MgCd4Te5 (I-4m2) by derived from a search for surface states (r²SCAN+rVV10) (remark: may differ on a face or cut of like energy) => surface-to-bulk band gap ratio (semilocal DFT) 99 %